Calculated properties

MgBeTe$_2$ (1 0 2) surface (space group I-42d) by the study of adsorption in HSE06 (starting from r2SCAN+rVV10's structures) → hydrogen adsorption energy calculated with the HSE06 hybrid functional 1.24 eV
ZnGa$_2$S$_4$ (space group P-42m) by r2SCAN+rVV10 → average volume per atom 20 Å³ per atom
Hg$_3$Se$_2$S (space group Imm2) by PBEsol → formation energy per atom -0.2 eV/atom
LiAcS$_2$ (1 1 0) surface (space group P2$_1$/c) by band alignment in G0W0 (on r2SCAN's bands) (remark: about 0.4 eV more on a face of like energy) → G₀W₀ ionisation potential (IP) 5.81 eV, one-shot GW electron affinity at the most stable facet 2.16 eV